DFT results

Compound  Space group  Case  Theory  Remark  Result
S phase (MgCuAl₂)  -  (0 0 1) surface, 7.0 Å thick  PBEsol  -  mean density of states in a window of roughly ±0.2 eV centred on EF 0.410 states/eV per atom
TaSi₂C₃  P3m1  (112̄0) surface, 4.7 Å thick  LDA  -  mean density of states in a window of roughly ±0.2 eV centred on EF 0.287 states/eV per atom
Ni2TlS2  I4/mmm  (101) surface, 3.6 Å film  LDA  -  mean density of states in a window of roughly ±0.2 eV centred on EF 0.663 states/eV per atom
AgCu  C2/m  (0 0 1) surface, 17.2 Å thick  r²SCAN  -  mean density of states in a window of roughly ±0.2 eV centred on EF 0.286 states/eV per atom
hafnium monosilicide  -  (100)-oriented slab, with a thickness of about 14 Å  r²SCAN  -  mean density of states in a window of roughly ±0.2 eV centred on EF 0.377 states/eV per atom
W3Mo2  C2/m  (100) surface, 6.5 Å film  PBE  -  mean density of states in a window of roughly ±0.2 eV centred on EF 1.026 states/eV per atom
CoNi₂Si₆  Immm  -  LDA  -  mean density of states in a window of roughly ±0.2 eV centred on EF 0.137 states/eV per atom
CoAuTl₂Al₂  R3̄m  (112̄0) surface, 4.2 Å thick  r²SCAN  doubtful  mean density of states in a window of roughly ±0.2 eV centred on EF 0.691 states/eV per atom
Pb₅Sb  R32  (101̄0) surface, 5.2 Å thick  LDA  doubtful  mean density of states in a window of roughly ±0.2 eV centred on EF 0.477 states/eV per atom
germanium arsenide  I4mm  (1 0 0) surface, 5.6 Å thick  r²SCAN  -  mean density of states in a window of roughly ±0.2 eV centred on EF 0.476 states/eV per atom
NbRu2Al  Fm-3m  (110) surface, 8.7 Å film  r²SCAN  -  mean density of states in a window of roughly ±0.2 eV centred on EF 0.512 states/eV per atom
TiRuNiAl  P4mm  (1 1 0) surface, 8.7 Å thick  PBEsol  -  mean density of states in a window of roughly ±0.2 eV centred on EF 0.497 states/eV per atom
rock-salt InN  Fm-3m  (110) surface, 4.9 Å film  revPBE+D3(BJ)  -  mean density of states in a window of roughly ±0.2 eV centred on EF 0.367 states/eV per atom
HfMg  P-6m2  -  PBE  -  mean density of states in a window of roughly ±0.2 eV centred on EF 0.727 states/eV per atom; average band velocity magnitude at EF 3.651 10⁵ m/s
Fe  -  (001) film, about 14 Å thick, with Co for the outermost Fe  r²SCAN  -  mean density of states in a window of roughly ±0.2 eV centred on EF 0.779 states/eV per atom; spin polarization around the Fermi energy -67.66 %; highest spin magnetic moment among all atomic sites 2.740 μ_B
Co2ZrSi2  I4/mmm  (100) surface, 3.7 Å film  PBEsol  -  mean density of states in a window of roughly ±0.2 eV centred on EF 0.931 states/eV per atom
CdGeSe₃  R3m  2D slab, 1 ML  rVV10  -  mean density of states in a window of roughly ±0.2 eV centred on EF 0.533 states/eV per atom
CoAl₆  C2/m  (0 0 1) surface, 12.7 Å thick  PBEsol  -  mean density of states in a window of roughly ±0.2 eV centred on EF 0.444 states/eV per atom
Ni3Si  Pm-3m  (111) surface, 8.1 Å film  PBE  -  mean density of states in a window of roughly ±0.2 eV centred on EF 1.029 states/eV per atom
HfWN2  P-6m2  -  r²SCAN  -  mean density of states in a window of roughly ±0.2 eV centred on EF 0.116 states/eV per atom
NbW₃  Cmmm  -  PBEsol  -  mean density of states in a window of roughly ±0.2 eV centred on EF 0.407 states/eV per atom
1T-TiSe2  P-3m1  sheet, 5 layers  r2SCAN+rVV10  -  mean density of states in a window of roughly ±0.2 eV centred on EF 0.237 states/eV per atom
beta-nickel hydride  -  (1 1 0) surface, 6.5 Å thick  PBEsol  -  mean density of states in a window of roughly ±0.2 eV centred on EF 0.660 states/eV per atom
CoCu  P6̄m2  -  optB86b-vdW  -  mean density of states in a window of roughly ±0.2 eV centred on EF 1.050 states/eV per atom; average band velocity magnitude at EF 3.062 10⁵ m/s; spin polarization around the Fermi energy -67.32 %; highest spin magnetic moment among all atomic sites 1.568 μ_B
ZrTiGeSi₃  C2  -  LDA  -  mean density of states in a window of roughly ±0.2 eV centred on EF 0.347 states/eV per atom
Pd₂SiGe  Pmc2₁  (0 1 0) surface, 18.5 Å thick  r²SCAN  -  mean density of states in a window of roughly ±0.2 eV centred on EF 0.360 states/eV per atom
Td-tungsten ditelluride  -  2D slab, number of layers: 2  LDA  -  mean density of states in a window of roughly ±0.2 eV centred on EF 0.188 states/eV per atom
FeBC  P63mc  -  PBE  -  mean density of states in a window of roughly ±0.2 eV centred on EF 0.407 states/eV per atom; spin polarization around the Fermi energy -25.82 %; highest spin magnetic moment among all atomic sites 2.552 μ_B
NbOSe  P6₃mc  -  LDA (VWN)  -  mean density of states in a window of roughly ±0.2 eV centred on EF 1.225 states/eV per atom
NbWSe₄  Pmn2₁  2D slab, 1 ML  LDA  -  mean density of states in a window of roughly ±0.2 eV centred on EF 0.475 states/eV per atom
TiTa  Cmmm  (0 1 0) surface, 4.6 Å thick  PBE  -  mean density of states in a window of roughly ±0.2 eV centred on EF 1.906 states/eV per atom
bct tin  I4/mmm  -  PBE  -  mean density of states in a window of roughly ±0.2 eV centred on EF 0.539 states/eV per atom; average band velocity magnitude at EF 14.89 10⁵ m/s